| Compound | Symmetry | System | Functional | Remark | Mean phonon scattering rate at 2 THz due solely to defect-induced IFC changes [ns⁻¹] | Mean phonon scattering rate at 3 THz due solely to defect-induced IFC changes [ns⁻¹] | Mean phonon scattering rate at 4 THz due solely to defect-induced IFC changes [ns⁻¹] | Mean phonon scattering rate at 6 THz due solely to defect-induced IFC changes [ns⁻¹] | Mean phonon scattering rate at 8 THz due solely to defect-induced IFC changes [ns⁻¹] | Mean phonon scattering rate at 12 THz due solely to defect-induced IFC changes [ns⁻¹] |
|---|---|---|---|---|---|---|---|---|---|---|
| 4H-carborundum | P6$_{3}$mc | substitutional arsenic impurity at the carbon site ($\mathrm{As_{C}}$), 4H polytype, hexagonal (h) C site, charge +1, no free-carrier scattering, 1e20 defects/cm³ | r²SCAN + T-matrix and Boltzmann transport | this method missed its lab check on dopants that give free carriers; the defect's scattering is probably a little low | 0.040 | 0.22 | 0.76 | 5.6 | 66 | 57 |